We ran WC on a two-dimensional (2D) nanosheet of ZrSeTe (-2% uniaxial strain in its plane, at right angles to a shortest lattice vector) and found that its electronic density of states near the Fermi level (within about 0.2 eV) is 0.297 states/eV per atom. We ran DFT-LDA on Zr6FeTeS (P-6) and found that its electronic density of states near the Fermi level (within about 0.2 eV) is 0.881 states/eV per atom. We ran DFT (PBE) on L12 Fe3Pd and found that its electronic density of states near the Fermi level (within about 0.2 eV) is 1.143 states/eV per atom, its Fermi velocity averaged over the Fermi surface is 2.782 10⁵ m/s, its electron spin polarization in an energy window around E_F is -75.38 %, its VRH shear modulus G is 19.33 GPa, its VRH-averaged elastic modulus E is 55.77 GPa and its elastic constant C11 is 164.4 GPa. When PtPdSi2 (Pmc2_1) (+2% biaxial strain in the (001) plane) is calculated with DFT (PBEsol), the electronic density of states near the Fermi level (within about 0.2 eV) is 0.256 states/eV per atom, the energy relative to the unstrained structure is 10.60 meV atom⁻¹ and the mean in-plane normal stress in the tension-positive convention is 5.665 GPa. We ran DFT-LDA on Mg2SnPCl3 (P4/mmm) and found that its electronic density of states near the Fermi level (within about 0.2 eV) is 0.144 states/eV per atom. We ran PW91 on fcc molybdenum and found that its electronic density of states near the Fermi level (within about 0.2 eV) is 1.288 states/eV per atom and its Fermi velocity averaged over the Fermi surface is 5.304 10⁵ m/s. When B2 cobalt aluminide (Pm-3m) (on the lattice of CoFe) is calculated with DFT-LDA, the electronic density of states near the Fermi level (within about 0.2 eV) is 0.389 states/eV per atom, the Fermi velocity averaged over the Fermi surface is 3.075 10⁵ m/s and the largest local magnetic moment (spin contribution) is 0.000 μB. When Cr3GaO (Pm-3m) (at 10 GPa) is calculated with vdW-DF-cx, the electronic density of states near the Fermi level (within about 0.2 eV) is 0.879 states/eV per atom. We ran rSCAN on TaNbC (P3m1) (+3% biaxial strain in the (10-10) plane) (remark: doubtful: the k-mesh, or the interpolation on it, may be too coarse) and found that its electronic density of states near the Fermi level (within about 0.2 eV) is 0.278 states/eV per atom. When IrPd3Si4 (Pm) is calculated with DFT (PBE), the electronic density of states near the Fermi level (within about 0.2 eV) is 0.234 states/eV per atom. When CaHfAg2Sn4 (P4/mmm) is calculated with DFT (PBEsol) (remark: doubtful), the electronic density of states near the Fermi level (within about 0.2 eV) is 0.427 states/eV per atom. When RuPtNi2Ge4 (Pm) (+2.4% biaxial strain in the (001) plane) is calculated with DFT (PBE), the electronic density of states near the Fermi level (within about 0.2 eV) is 0.327 states/eV per atom.